Task: estimate the r2SCAN result for VNi₄Pt₄ (P1).
Answer: net magnetization 0.27 μ_B/atom